DFT results

r2SCAN meta-GGA gives the (100) face of dysprosium copper germanide (Dy<sub>2</sub>CuGe<sub>6</sub>) in No. 38 (outermost layer CuGe<sub>4</sub>, subsurface Dy<sub>2</sub>Ge<sub>2</sub> and, on the other side, outermost layer Dy<sub>2</sub>Ge<sub>2</sub>, subsurface CuGe<sub>4</sub>) an average surface formation energy of 1.18 J/m2 and a mean tensile surface stress τ (in-plane average) of 0.9 N/m.
r2SCAN meta-GGA gives ordered Mg<sub>0.5</sub>Zn<sub>0.5</sub>S (100) in No. 26 (outermost layer ZnS, subsurface MgS and, on the other side, outermost layer MgS, subsurface ZnS) an average surface formation energy of 0.56 J/m2 and a mean tensile surface stress τ (in-plane average) of 0.2 N/m.
r2SCAN meta-GGA predicts that PRu<sub>2</sub>SiSr (101) in No. 107 (outermost layer P, subsurface Ru and, on the other side, outermost layer Si, subsurface Ru) has an average surface formation energy of 1.72 J/m2 and a mean tensile surface stress τ (in-plane average) of 0.9 N/m.
r2SCAN meta-GGA predicts that hexagonal vanadium disilicide (10-10) (outermost layer V, subsurface 2 Si and, on the other side, outermost layer 2 Si, subsurface Si) has an average surface formation energy of 2.36 J/m2 and a mean tensile surface stress τ (in-plane average) of 1.4 N/m.
r2SCAN meta-GGA predicts that C14 NdRe<sub>2</sub> (10-11) (outermost layer Re, subsurface NdRe and, on the other side, outermost layer NdRe, subsurface Nd) has an average surface formation energy of 1.96 J/m2 and a mean tensile surface stress τ (in-plane average) of 2.7 N/m.
r²SCAN+rVV10 gives Al<sub>2</sub>Se<sub>2</sub>Te (101) in No. 109 (outermost layer half a plane of Al, subsurface Te and, on the other side, outermost layer half a plane of Al, subsurface 3 Se) an average surface formation energy of 0.66 J/m2 and a mean tensile surface stress τ (in-plane average) of -0.1 N/m.
r²SCAN+rVV10 predicts that 3R-niobium(IV) sulfide (0001) in No. 160 (outermost layer S, subsurface Nb) has an average surface formation energy of 0.19 J/m2, a cleavage energy per unit area of 23.5 meV/Å^2 and a mean tensile surface stress τ (in-plane average) of 0.0 N/m.
r2SCAN meta-GGA gives the (100) surface of YRhSi in Pnma (ending in Rh over Si and, on the other side, ending in 2 Y over Rh) an average surface formation energy of 1.78 J/m2 and a mean tensile surface stress τ (in-plane average) of 2.2 N/m.
r²SCAN+rVV10 gives the (210) surface of Cd3BeTe4 in P-43m (ending in half a plane of Cd over Te, Cd (out of CdBe) and Te and, on the other side, ending in Be (out of CdBe) over Te, half a plane of Cd and Te) an average surface formation energy of 0.46 J/m2 and a mean tensile surface stress τ (in-plane average) of 0.1 N/m.
r2SCAN meta-GGA gives CNZr<sub>4</sub> (011) in No. 74 (outermost layer 4 Zr, subsurface C<sub>2</sub>N and, on the other side, outermost layer N, subsurface 4 Zr) an average surface formation energy of 1.88 J/m2 and a mean tensile surface stress τ (in-plane average) of 0.4 N/m.
r2SCAN meta-GGA gives the (10-11) surface of Cu6GeWS8 in P63mc (ending in 2 S over Cu and, on the other side, ending in 4 S over Cu2S2) an average surface formation energy of 0.52 J/m2, a filled surface-state level above E<sub>v</sub> of 0.54 eV, a depth of empty surface states below the conduction band minimum of 0.20 eV and a mean tensile surface stress τ (in-plane average) of -0.6 N/m.
r2SCAN meta-GGA predicts that C15 Cr<sub>2</sub>Nb (110) (outermost layer Cr, subsurface NbCr and, on the other side, outermost layer NbCr, subsurface Cr) has an average surface formation energy of 3.29 J/m2 and a mean tensile surface stress τ (in-plane average) of 3.3 N/m.
r2SCAN meta-GGA gives the (001) surface of YMn8Fe4 in Cm (ending in 2 Fe over Y and, on the other side, ending in 2 Mn over 2 Mn and 2 Fe) an average surface formation energy of 1.80 J/m2 and a mean tensile surface stress τ (in-plane average) of 0.9 N/m.
r2SCAN meta-GGA gives the (110) face of bismuth copper selenide (BiCu<sub>3</sub>Se<sub>4</sub>) in No. 121 (outermost layer BiCuSe<sub>2</sub>, subsurface Se and, on the other side, outermost layer Se, subsurface 2 Cu) an average surface formation energy of 0.30 J/m2 and a mean tensile surface stress τ (in-plane average) of 0.5 N/m.
r2SCAN meta-GGA gives the (11-1) face of praseodymium aluminum germanide (Pr<sub>2</sub>AlGe<sub>6</sub>) in No. 12 (outermost layer 3 Ge, subsurface 2 Pr and, on the other side, outermost layer 2 Ge, subsurface Al) an average surface formation energy of 0.85 J/m2 and a mean tensile surface stress τ (in-plane average) of 1.3 N/m.
r²SCAN+rVV10 gives ordered AlSb<sub>0.5</sub>As<sub>0.5</sub> (100) in No. 115 (outermost layer AlSb, subsurface AlAs and, on the other side, outermost layer AlAs, subsurface AlSb) an average surface formation energy of 0.81 J/m2 and a mean tensile surface stress τ (in-plane average) of 0.6 N/m.